Computed values

1. Si2ON2 in Cmc21, interstitial B: HSE06 (remark: a lower state may be missing; the carriers may be the host's own; a charge may not be stable; this method missed its lab check) lowest stable charge state q -3 e
2. GaAl₇N₈ in Cm, No. 8, Na at the Al position (Na_Al), ordered alloy, Wyckoff position 2a, coordinated by 4 N at an average distance of 1.90 Å: r²SCAN with HSE06 band edges (remark: a lower state may be missing; a further charge may be stable) lowest stable charge state q -2 e
3. 2H-tungsten diselenide in P6₃/mmc, No. 194, Ba at the W position (Ba_W): r²SCAN+rVV10 with HSE06 band edges lowest stable charge state q -2 e
4. B-tantalum(V) oxide, Ti in an interstitial position (Tiᵢ): DD-RSH-CAM (remark: a lower state may be missing; a charge may not be stable; a further charge may be stable; this method missed its lab check) lowest stable charge state q 0.00 e
5. C in Fd-3m, Er on C's site: HSE06 (remark: not checked against measurements) lowest stable charge state q -1 e
6. ScAl₇N₈ in Cm, No. 8, Mo at the Al position (Mo_Al), ordered alloy, Wyckoff position 2a, coordinated by 4 N at an average distance of 1.91 Å: DD-RSH-CAM (remark: a charge may not be stable) lowest stable charge state q -2 e
7. rutile stannic oxide in P4₂/mnm, No. 136, In at the Sn position (In_Sn): HSE06 (remark: a lower state may be missing; a further charge may be stable; not checked against measurements) lowest stable charge state q -1 e
8. ζ-niobia, P at the Nb position (P_Nb): HSE06 (remark: a charge may not be stable) lowest stable charge state q -2 e
9. 4H-silicon carbide, W in an interstitial position (Wᵢ): DD-RSH-CAM (remark: a lower state may be missing; this method missed its lab check) lowest stable charge state q 0.00 e
10. indium gallium zinc oxide (ZnInGaO₄) in R3m, No. 160, P at the O position (P_O), lattice site of multiplicity 3 and Wyckoff letter a, bonded to 3 Ga, bond lengths averaging 1.91 Å: HSE06 (remark: a lower state may be missing; a further charge may be stable; a charge may not be stable; not checked against measurements) lowest stable charge state q -1 e
11. 2H-molybdenum(IV) sulfide in P6₃/mmc, No. 194, Al at the Mo position (Al_Mo): HSE06 (remark: a lower state may be missing; not checked against measurements) lowest stable charge state q -2 e
12. bixbyite yttrium(III) oxide, Cu in an interstitial position (Cuᵢ): DD-RSH-CAM (remark: a lower state may be missing; the guest may have taken a host atom's site; the carriers may be the host's own; a further charge may be stable; this method missed its lab check) lowest stable charge state q -1 e
13. hafnium orthosilicate (HfSiO₄) in I4₁/amd, No. 141, B at the Si position (B_Si): DD-RSH-CAM (remark: this method missed its lab check) lowest stable charge state q -1 e
14. HZO (HfZrO₄) in P2₁, No. 4, Ti at the Zr position (Ti_Zr), alloy with ordered site occupancies: r²SCAN with HSE06 band edges (remark: this method missed its lab check) lowest stable charge state q -2 e
15. rhombohedral LN in R3c, No. 161, Al in an interstitial position (Alᵢ): DD-RSH-CAM (remark: a lower state may be missing; a further charge may be stable; this method missed its lab check) lowest stable charge state q 0.00 e
16. CaF2 in Fm-3m, S on F's site: DD-RSH-CAM (remark: a further charge may be stable; this method missed its lab check) lowest stable charge state q -1 e